- gas-phase dissociative electron attachment e⁻ + Ir(MeCp) → Ir + MeCp⁻: B2GP-PLYP-D3(BJ)//ωB97X-D3(BJ) (remark: not checked against measurements; includes a large, rough spin-orbit shift) minimum energy thermochemically required for the reaction at 0 K 1.39 eV
- Cu2O(100) with 5.6 bridging OH per nm² (a model of copper's native oxide), ethanol adsorbed, 1.43 nm² cell: HSE06-D3(BJ)//r²SCAN+rVV10 (remark: not checked against measurements) molecular E_ads, negative for exothermic adsorption -0.74 eV
- reaction Cu(cyclo[CH2CH2CHCHCH2CHCHCH])(hfac)* → Cu(hfac)* + cyclo[CH2CH2CHCHCH2CHCHCH]* on Al-terminated θ-CuAl2(001), hfac: hexafluoroacetylacetonate: harmonic transition-state theory on r²SCAN+rVV10//rev-vdW-DF2 (remark: the same calculation in rev-vdW-DF2 missed its lab check on barriers; a pose with a barely broken bond is lower; the saddle has no imaginary mode on a rigid slab; further bonds break past the saddle) log10(kf/s⁻¹) at 200 °C -0.4, log10(kf/s⁻¹) at 300 °C 2.0, log10(kf/s⁻¹) at 400 °C 3.7
- wurtzite AlN with Sc on 41.7% of the cation sites, (0001) film at +3% biaxial strain, one quasi-random Al28Sc20N48 cell: r²SCAN+rVV10 (remark: this method missed its lab check; functionals disagree widely) electromechanical coupling coefficient k_t² 51.3 %
- rutile tin dioxide [P42/mnm], substitutional Mg on the Sn site (MgSn), charge state -2, free-carrier scattering neglected, directionally averaged: PBEsol (partly with r²SCAN force constants) + T-matrix and Boltzmann transport (remark: the same calculation in r2SCAN missed its lab check on dopants that give free carriers; the defect's scattering is probably a little low) defect density threshold for 10% suppression of κph at T = 300 K 4e+19 per cm³, defect density threshold for 50% suppression of κph at T = 300 K 6.2e+20 per cm³
- gaseous H3PO4, name: phosphoric acid: r²SCAN-D4//ωB97X-D3(BJ) (remark: not checked against measurements; the ion is at best metastable) EA_ad 0.10 eV, VDE (anion) 0.61 eV
- monoclinic hafnium oxide, Si–Sn complex (SiHf–SnHf), C1 geometry, q = 0: PBEsol at r²SCAN's lattice mean Si–O distance (defect Si to 4 O neighbours) 1.687 angstrom
- gaseous Rh(EtCp), name: (ethylcyclopentadienyl)rhodium: ωB97X-D3(BJ) shortest center-to-ligand Rh-C distance 2.246 angstrom, longest center-to-ligand Rh–C distance 2.256 angstrom
- gas-phase dissociative ionization e⁻ + Zr(MeCp)2Me → Zr(MeCp)2⁺ + CH3 + 2 e⁻: r²SCAN-D4//ωB97X-D3(BJ) (remark: not checked against measurements) minimum energy thermochemically required for the reaction at 0 K 7.86 eV
- NF3 on Ru(0001) precovered with 0.25 ML O in hcp sites, (2×2) cell, molecular adsorption, coverage 0.99 nm⁻²: r²SCAN+rVV10 (remark: at best metastable, as a reacted form is lower in r2SCAN+rVV10) Q_Bader(adsorbate), net -0.08 e, ΔΦ_ads -0.24 eV
- bimolecular oxidative-addition reaction between RhH(CO)3(g) and HCl(g) producing RhH2Cl(CO)3(g): r²SCAN-D4//ωB97X-D3(BJ) (remark: the same calculation in ωB97M-V missed its lab check on transition metals' reaction enthalpies) enthalpy change of the reaction at 298 K -37.8 kJ mol⁻¹
- gas-phase dissociative electron attachment e⁻ + HfPhCl3 → HfCl3 + Ph⁻: B2GP-PLYP-D3(BJ)//ωB97X-D3(BJ) (remark: not checked against measurements) minimum energy thermochemically required for the reaction at 0 K 2.93 eV
- an O vacancy with added H near the interface of amorphous Al2O3 on amorphous InGaZnO4, 5.1 Å into the amorphous Al2O3 from interface 1: HSE (remark: one site in one model; one charge is only metastable; the passivant doesn't stay bonded at the defect; this method missed its lab check) (+3/+1) charge transition level above the VBM of amorphous InGaZnO4 2.75 eV
- L12 TiRh3: GGA-PBEsol (remark: not checked against measurements) squared intraband plasma frequency in energy units, ħ²ω_p² 38.0 eV²
- rutile germanium dioxide, interstitial N atom (N(i)): r²SCAN (remark: the spin is unsure; a lower state may be missing) number of unpaired electrons in the +1 charge state 0.0, number of unpaired electrons in the 0 charge state 1, number of unpaired electrons in the -1 charge state 0.0, N site-projected magnetic moment inside the PAW augmentation sphere, defect charge 0 0.47 Bohr magnetons
- clean (100)-oriented TiN surface, reaction [C6H6N]* + Mo(NMe2)4 → NMe2* + [C6H6N]Mo(NMe2)3 (Mo(NMe2)4 = tetrakis(dimethylamido)molybdenum) at a full inhibitor layer of aniline (bound by aniline → C6H6N* + ½ H2; 4.5 per nm²), lateral cell area: 1.78 nm²: rev-vdW-DF2//r²SCAN+rVV10 (remark: not checked against measurements; from a constrained structure, not a true saddle; its electronic state is in doubt) activation barrier from the adsorbed state 4.61 eV
- transformation of H2O plus SiCl2(OH)2 into HCl plus SiCl(OH)3 under aqueous conditions, solutes in molecular (undissociated) form, 1 M in pure water, implicit solvation only: PBE0-D3(BJ)/SMD//B3LYP-D4 (remark: checked against only a few measurements) ΔG_rxn at 25 °C -12.1 kJ mol⁻¹
- TaN [P-6m2]: PBEsol + non-self-consistent spin-orbit coupling on rescaled r²SCAN geometries (remark: not checked against measurements) bulk Sharvin conductance per unit area in the [1-210] direction at 300 K 0.0190 ×10¹⁵ S/m²
- amorphous indium gallium zinc oxide with an atomic ratio of In:Ga:Zn = 3:1:1, Zn atom (bonded to 4 O; 2.98 Å from the defect) at an O vacancy holding one H (charge +1; as H on metal; the missing O was bonded to 2 In and 1 Zn; nearest metals In at 1.9 Å, In at 2.2 Å, Zn at 3.0 Å, Ga at 3.2 Å and In at 3.7 Å): LAK on r²SCAN geometries (remark: such values missed their lab check; a learned potential made the glass; includes a lasting rearrangement of the glass) ⁶⁷Zn C_Q -23.9 MHz
- Si + Sn system (two neutral atoms in free space), lowest electronic state found, relative to the separated-atom limit: scalar-relativistic r²SCAN (remark: not checked against measurements) pair potential V(r) at r = 0.25 Å 7536.4 eV, pair potential V(r) at r = 0.3 Å 5019.4 eV, pair potential V(r) at r = 0.35 Å 3489.9 eV, pair potential V(r) at r = 0.4 Å 2457.7 eV, pair potential V(r) at r = 0.5 Å 1309.4 eV, pair potential V(r) at r = 0.6 Å 767.0 eV
- interstitial As at the Σ13 (510)[001] symmetric tilt grain boundary in diamond-cubic Si, charge number 0, interfacial solute concentration of one atom per 1.51 nm^2: HSE (remark: not checked against measurements) solute trapping energy at the most stable trap site relative to an interstitial site in bulk Si, negative if trapped -2.26 eV
- gaseous TaF4(OiPr)⁺, doublet, cation of: tetrafluoro(isopropoxo)tantalum: ωB97X-D3(BJ) stockholder (Hirshfeld) charge on Ta 1.13 e, least positive Hirshfeld partial charge among the fluorine atoms -0.16 e, most positive fluorine Hirshfeld atomic charge -0.15 e, net charge on the O-i-Pr group from Hirshfeld population analysis 0.47 e, net Hirshfeld spin population at the Ta site 0.02, minimum F atomic spin population (Hirshfeld) 0.00
- amorphous indium gallium zinc oxide with an atomic ratio of In:Ga:Zn = 4:1:1, Ga atom (bonded to 4 O; 3.91 Å from the defect) at an O vacancy holding one H (charge -1; as H on metal; the missing O was bonded to 3 In and 1 Ga; nearest metals In at 1.6 Å, In at 1.7 Å, In at 2.5 Å, In at 3.3 Å and In at 3.4 Å): HSE06 on r²SCAN geometries (remark: such values missed their lab check; a learned potential made the glass; it may ionize in a larger cell; metals trap two of the electrons, and in HSE06 such forms are almost never as stable as charge +1) C_Q (e²qQ/h) of ⁷¹Ga -12.7 MHz
- clean Ir(111), C atom (in C6H14NSi; bonded to 3 H and C; one of 4 alike) of reacted SiH3(NiPr2) (split into C6H14NSi (on Ir) and 3 × H (on Ir)), at a coverage of 0.98/nm²: RPBE ΔSCF on r²SCAN+rVV10 geometries (remark: not checked against measurements; other products may be lower; the hole is probably overscreened in this small cell; a charge-transfer final state, so the main line may lie higher) C 1s XPS chemical shift vs. C bonded to 3 H and C in SiH3(NiPr2) vapor with the adsorbate-free substrate's work function added -0.09 eV
- amorphous Ga-Zn-O with Ga:Zn = 5:1, Ga atom (neighbours O at 1.87, 1.89, 1.92, 2.05 and 2.18 Å; nearest metal Zn at 3.08 Å; 2.62 Å from the defect) at interstitial H (charge +1; as a hydroxyl; nearest metals Ga at 2.4 Å, Zn at 2.4 Å, Ga at 2.6 Å, Ga at 3.1 Å and Ga at 3.2 Å): HSE06 ΔSCF on r²SCAN geometries (remark: not checked against measurements; a learned potential made the glass; without the cell's charged background, about 0.2 eV higher per unit of positive charge) XPS chemical shift ΔEb of the Ga 2p level relative to its mean in the defect-free film 0.49 eV
- slab model of the tetragonal ZrO2 (001) surface (P42/nmc, free-standing, 6 cation layers), 2 O removed from each face of the 26 Å² slab cell with 2 F added for each one, indexed using cell edges of 3.6, 3.6 and 5.2 Å: r²SCAN on r²SCAN+rVV10 geometries (remark: not checked against measurements) E_rel of the parent crystal (reference: bulk monoclinic P21/c) 79.8 meV per cation
- aqueous conversion of [Y(HO2)2(H2O)5]⁺ (capped square antiprismatic, singlet, ligand bound by 2 O and 2 OH, protonated at coordinated O ×2) to [Y(HO2)2(H2O)4]⁺ (dodecahedral, singlet, ligand bound by 2 O and 2 OH, protonated at coordinated O ×2), balanced by liquid water; ligand, in any protonation state: peroxide: ωB97M-V/SMD//B3LYP-D4 with 12 explicit outer waters and a learned potential's vibrations (remark: not checked against measurements; unsure by about 10 kJ/mol) ΔG⦵ at 25 °C 11.0 kJ mol⁻¹
- Ti [P63/mmc], N migration by the interstitial mechanism: r²SCAN (remark: this method missed its lab check on diffusivities) 3D migration energy barrier Em without zero-point correction 2.51 eV, ZPE-corrected migration barrier for 3D diffusion 2.47 eV
- HfF4 (100), reaction Hf* + 4 F* + Hacac(g) → Hf vacancy + HfF3(acac)(g) + HF(g) at a top Hf atom (originally bonded to 6 F), lateral cell area of 1.52 nm²: r²SCAN+rVV10 (remark: this method missed its lab check on which materials etch) overall reaction energy per atom removed 3.35 eV
- O vacancy in amorphous In–Ga–Zn–O with a cation ratio In:Ga:Zn of 2:1:1, EF at CBM, ½O2 as reference state, 171-atom structure no. 3: DD-PBE0 (remark: a learned potential made the glass; not checked against measurements) E_f at the most stable site (q = +2) 2.49 eV, E_f at the most stable site (q = 0) 2.42 eV
- loss of one H⁺ and 2 H2O from [Co(NH3)3(H2O)3]²⁺ to give [Co(NH3)3(OH)]⁺ in aqueous solution: PBE0-D3(BJ)/SMD//B3LYP-D4 with 12 explicit outer waters (remark: the same calculation in ωB97M-V/SMD missed its lab check; the method's mean absolute error on like measurements is 2.2 log units) acid dissociation constant (pKa) at 25 °C 7.9
- Si2Cl6 adspecies on the Si termination of Mo3Si(110): detailed balance with unit sticking on rev-vdW-DF2 (remark: this method missed its lab check on binding energies) lg(k_des/s⁻¹) at T = 200 °C 10.9, lg(k_des/s⁻¹) at T = 300 °C 11.9, lg(k_des/s⁻¹) at T = 400 °C 12.6